DFT results

Formula & Case & Method & Remark & Thermodynamic threshold (T = 0 K) [eV] \\
\hline
gas-phase ion-pair formation e⁻ + TaCl2(OMe) → TaCl2⁻ + OCH3⁺ (rearranged) + e⁻ & - & CCSD(T)//ωB97X-D3(BJ) & not checked against measurements; a ground state's spin is unsure & 10.66 \\
gas-phase dissociative electron attachment e⁻ + InMe(OAc) → In(OAc) + CH3⁻ & - & CCSD(T)//ωB97X-D3(BJ) & not checked against measurements & 0.63 \\
reaction TaCl4(NH2)(g) + e⁻ → TaCl4(g) + NH2⁻(g) & - & ωB97M-V//ωB97X-D3(BJ) & not checked against measurements & 2.91 \\
dissociative electron attachment to gas-phase C2F3I yielding C2F3⁻ + I & parent molecule: trifluoroiodoethylene & B2GP-PLYP-D3(BJ)//ωB97X-D3(BJ) & not checked against measurements & 0.55 \\
the gas-phase dissociative electron attachment e⁻ + Cu(acac)(N2) → Cu(N2)⁻ + acac & acac: acetylacetonato & r2SCAN-D4//ωB97X-D3(BJ) & not checked against measurements & 3.36 \\
reaction NiCl2(AsH3)(g) + e⁻ → NiCl(AsH3)⁻(g, rearranged) + Cl(g) & - & r2SCAN-D4//ωB97X-D3(BJ) & not checked against measurements & 1.37 \\
gas-phase dissociative ionization e⁻ + GaMe2(OEt) → GaMe(OEt) + CH3⁺ + 2 e⁻ & - & ωB97M-V//ωB97X-D3(BJ) & not checked against measurements & 12.94 \\
dissociative electron attachment to gas-phase HfHF3 yielding HfHF2⁻ + F & - & ωB97M-V//ωB97X-D3(BJ) & not checked against measurements & 6.27 \\
gas-phase dissociative electron attachment e⁻ + Hf(MeCp)2Me(OMe) → Hf(MeCp)2Me + OCH3⁻ & - & B2GP-PLYP-D3(BJ)//ωB97X-D3(BJ) & not checked against measurements & 3.24 \\
gas-phase dissociative ionization e⁻ + GeMe3(vinyl) → GeMe2(vinyl) + CH3⁺ + 2 e⁻ & - & CCSD(T)//ωB97X-D3(BJ) & not checked against measurements & 13.23 \\
dissociative electron attachment to gas-phase InCl(PH3) yielding Cl⁻ and In(PH3) & - & PBE0-D3(BJ)//ωB97X-D3(BJ) & not checked against measurements & 0.89 \\
gas-phase dissociative ionization e⁻ + NEtMe → MeN=CH2⁺ + CH3 + 2 e⁻ & parent molecule: ethylmethylaminyl radical & CCSD(T)//ωB97X-D3(BJ) & not checked against measurements & 10.04 \\